r²SCAN+rVV10 run on otherwise H-covered Ge(110), band of the twist of SiH2 bonded to C and Ge (mixed with the rock of CH3 bonded to Si; one mode per cell) at the reacting site after the step SiH3CH3(g) → SiH2CH3* + H* (at two bonded surface atoms (bare Ge and bare Ge)), 1.4 nm² cell (remark: not checked against measurements; the product may have lower forms) finished: IR intensity per cell with the field normal to the surface = 0.4 km/mol
ωB97M-V/C-PCM//B3LYP-D4 run on the aqueous cleavage of the Si-O bond of Si(OH)3-OSO2OH (a cluster model of SiO2 in sulfuric acid) by water (helped by NH3), 3 further explicit waters, etchant at 1 mol/L, associative path (remark: this method missed its lab check) finished: Gibbs energy change ΔG for forming the prereaction complex from the separated reactants at 25 °C = -89.7 kJ/mol, Gibbs free energy of the first transition state (Si-O bond formation) relative to the separated reactants at 25 °C = -57.9 kJ/mol, relative Gibbs energy of the intermediate adduct (25 °C, separated reactants taken as zero) = -67.0 kJ/mol, relative free energy of TS2 at 25 °C (Si-O cleavage, separated reactants taken as zero) = -43.4 kJ/mol, relative Gibbs energy of the post-reaction complex (25 °C, separated reactants as zero) = -91.7 kJ/mol
RPA on r²SCAN's orbitals run on interstitial Na in amorphous Ga2O3, charge +1, mean over cells (remark: not checked against measurements; a learned potential made the glass; from 1 of 2 cells) finished: Em − Em(r2SCAN) for migration 10 Å from the lowest site = 0.10 eV
HSE06 on r²SCAN geometries run on amorphous In-Ga mixed oxide with a molar In-to-Ga ratio of 2:1, O atom (bonded to 2 In and 1 Ga; 3.79 Å from the defect) at interstitial H (charge +1; as a hydroxyl; nearest metals In at 2.5 Å, In at 2.7 Å, In at 2.7 Å, In at 2.8 Å and In at 2.9 Å) (remark: such values missed their lab check; a learned potential made the glass) finished: ¹⁷O QCC (C_Q) = 5.69 MHz
harmonic transition-state theory on RPBE//rev-vdW-DF2 run on reaction MoCp(CO)2(NO)* → MoCp(CO)2* + NO* on Mo(110) precovered with 4.6 NH per nm², 1.75 nm² cell (remark: the saddle has no imaginary mode on a rigid slab; a lower path, on which other bonds change too, may exist; may be too fast, as any rise to the separated fragments isn't counted) finished: log10(reaction probability per collision from the gas) at 300 °C, site blocking by the layer ignored = 0.0
DFT (PBEsol) run on perovskite-phase BaTiO3 with 1 indium and 1 tantalum co-substituted for titanium in every 8 formula units, lowest arrangement found, stress-free, space group Cm, pseudocubic axes a ≤ b ≤ c (remark: the same calculation in r2SCAN+rVV10 missed its lab check; the cell is polar, so this may be a frozen ferroelectric's response) finished: frequency of the a-polarised soft phonon = 105 1/cm, polar soft-mode frequency ωSM along b = 105 1/cm, wavenumber of the soft transverse optical phonon polarised along c = 158 1/cm, fraction of the a-axis ionic permittivity due to the soft mode = 0.10, soft-mode dielectric strength normalised to the sum over all polar phonons (E ∥ b) = 0.10, relative weight of the soft mode in the phonon part of the permittivity (E ∥ c) = 0.28
HSE06 on r²SCAN geometries run on non-crystalline In–Ga–Zn oxide with [In]:[Ga]:[Zn] = 1:4:1, O atom (bonded to 2 Ga and 1 Zn; 3.42 Å from the defect) at an O vacancy holding two H (charge 0; as two H on metals; the missing O was bonded to 2 Ga and 1 Zn; nearest metals Ga at 1.8 Å, Ga at 2.4 Å, Zn at 2.6 Å, Ga at 3.0 Å and Ga at 3.6 Å) (remark: such values missed their lab check; a learned potential made the glass; includes a lasting rearrangement of the glass) finished: ¹⁷O QCC (C_Q) = 5.18 MHz
HSE06 hybrid DFT run on ZrO2:(Sc,H) in the polar Pca2₁ phase, 3.12% cation-site Sc and 1.56% anion-site H, stress-free, one quasi-random Zr31ScO63H cell (remark: not checked against measurements) finished: theoretical E_gap (counting any defect levels) = 5.49 eV
PBEsol ΔSCF on r²SCAN geometries run on hexagonal GaN, N-site As complexed with Ga-site B, charge +2, atom: B with 3 N at 1.53 to 1.55 Å and 1 As at 2.16 Å, part of the defect (remark: such values missed their lab check, which had only other elements) finished: B 1s binding energy minus that of boron substituting for gallium in charge state 0 = 0.39 eV
RPBE on r²SCAN geometries run on Ge substituting for Ta in amorphous TaC, mean over sites (remark: not checked against measurements; a learned potential made the glass; sites were chosen for an easy hop of the host's atom) finished: migration barrier into a neighboring Ta vacancy = 0.34 eV
HSE06 on r²SCAN geometries run on amorphous In-Ga-Zn oxide (In:Ga:Zn = 2:1:3), Zn atom (bonded to 3 O at 1.89 to 1.93 Å), defect-free, quenched sample 7 (remark: such values missed their lab check; a learned potential made the glass) finished: ⁶⁷Zn NMR quadrupolar coupling parameter C_Q = 52.5 MHz
DFT (PBEsol) run on Ga-doped, O-deficient anatase TiO2 (2 Ga_Ti + 1 V_O in 24 f.u.), lowest arrangement found, stress-free, space group P2/m, the ideal anatase cell's axes a ≤ b (remark: the same calculation in PBEsol on the r2SCAN+rVV10 structure missed its lab check; its symmetry isn't settled) finished: a-axis high-frequency permittivity ε∞ = 6.47, ε∞ along b = 6.23, optical permittivity ε∞ along c = 5.98
r2SCAN meta-GGA run on hexagonal Pd2Si (No. 189), Fe2P-type structure, in shear on (01-10) along [0001], other stresses relaxed finished: minimum optical phonon frequency at Γ (7% shear strain, imaginary shown as negative) = 0.98 THz
r²SCAN ΔSCF on r²SCAN+rVV10 geometries run on bare monoclinic HfO2(-111), surface Hf atom (bonded to 5 O, and to Cl of the adsorbate; 0.7 Å below the adsorbate-free surface's top heavy atom) beside the adsorbed product of the step SiCl3* → SiCl2* + Cl* (earlier: Si2Cl6 dissociates at its bond to SiCl3; SiCl3 = trichlorosilyl), coverage 0.76 per nm² (remark: its lab check passed, but had no case like this; the product may have lower forms; less sure for a transition metal in a compound) finished: ΔBE(Hf 4f7/2) vs. the substrate peak = -0.13 eV, initial-state contribution to the Hf 4f7/2 core-level shift relative to the substrate peak = -0.24 eV, final-state relaxation term in BE(Hf 4f7/2) − BE(substrate Hf 4f7/2) = 0.11 eV
r²SCAN+rVV10 on r²SCAN geometries run on Cl/Si(100)-(2×1) (two Cl per dimer, one on each atom), recoil ejection of SiCl from the surface, kick 25° from the outward normal at a random open azimuth to the group SiCl as a whole, which has 3 Si-Si bonds to the surface and whose Si lies 1.94 Å below the highest atom, 1.18 nm² cell at 0 K (remark: the same calculation in r2SCAN missed its lab check on differences between elements' cohesive energies) finished: neutral SiCl removal energy at frozen geometry = 6.50 eV
TASK on r²SCAN geometries run on c-Si (Fd-3m) at a substitutional Be doping level of 3.9×10²⁰ cm⁻³ (atomic fraction 0.781%), periodic array of neutral dopants, at the undoped r2SCAN lattice, no spin-orbit coupling (remark: the same calculation in HSE06 missed its lab check; the mass is rough, as the band is strongly mixed) finished: hole Drude effective mass = 0.363 m₀, unscreened Drude plasma energy = 1.71 eV
HSE06 ΔSCF on r²SCAN geometries run on amorphous Ga-Zn mixed oxide with a molar Ga-to-Zn ratio of 1:2, metal atom (of those within 4 Å) whose 1s level changes most at an O vacancy (charge +2) (remark: not checked against measurements; a learned potential made the glass; most sites include a lasting rearrangement of the glass) finished: Zn 2p XPS BE shift variability between sites where the probed atom is Zn (1 SD, n = 25) = 0.48 eV
rev-vdW-DF2 run on SiH3 adsorbed at Co/Si-terminated CoSi(100) with 3.2 nm⁻² of pre-adsorbed Me-amd, 1.56 nm² cell, Me-amd: N,N'-dimethylacetamidinate (remark: the layer has a lower arrangement that the search missed) finished: nearest surface Co distance from adsorbate Si = 2.28 Å, r_max(Si–H), adsorbate-internal bonds = 1.52 Å
DD-PBE0 on HSE06 geometries run on hexagonal La2O3 (P-3m1), Ni on La's site, charge -2, spin 1/2, about C1 symmetry, nucleus: O with 1 Ni at 2.10 Å and 5 La at 2.58 to 2.84 Å, 2.1 Å from the atom with the most spin finished: ¹⁷O A_iso = -29.4 MHz, A_dip(¹⁷O) (A∥ = A_iso + 2A_dip) = -7.97 MHz, ¹⁷O NQCC = -1.62 MHz, local spin population from Voronoi analysis = 0.041 electrons
rev-vdW-DF2 run on CHC(CF3)O + O → CC(CF3)O + OH reaction with all species adsorbed on Ir(100) (remark: not checked against measurements) finished: ΔrE for separately adsorbed species = 0.22 eV
harmonic transition-state theory on RPBE//rev-vdW-DF2 run on the reaction AlH(CH3)2Cl* → AlH(CH3)Cl* + CH3* on Al/Cu-terminated θ-CuAl2(101) (remark: a bond is so stretched that an adsorbate may be little more than its pieces; the barrier may be far too high, as the path may not begin at the reactant's lowest pose) finished: decadic logarithm of the forward rate coefficient in s⁻¹ at 200 °C = 2.7, decadic logarithm of the forward rate coefficient in s⁻¹ at 300 °C = 4.3, decadic logarithm of the forward rate coefficient in s⁻¹ at 400 °C = 5.5
RPBE//rev-vdW-DF2 run on Si2Cl6* → 2SiCl3* step on Si-terminated CoSi2(111) + 16.1 Si/nm², 1.12 nm² cell (remark: a lower path, on which other bonds change too, may exist; only an estimate, as no saddle converged; the clean surface's value is doubtful) finished: change in apparent activation energy relative to the clean surface, both measured from the gas phase = -0.22 eV
r²SCAN-D4//ωB97X-D3(BJ) run on an intermediate of the gas-phase ligand exchange MoO2Br2 + TiCl4 → MoO2BrCl + TiBrCl3, singlet, with both the old and the new bonds (remark: not checked against measurements) finished: enthalpy relative to the separated reactants at 298 K = 33.9 kJ/mol
CCSD(T)//ωB97X-D3(BJ) run on gas-phase dissociative electron attachment e⁻ + HNsBu2 → CH3CH2CH(CH3)NH⁻ + CH3CHCH2CH3, parent molecule: di-sec-butylamine (remark: not checked against measurements) finished: Eth (thermochemical, 0 K) = 2.64 eV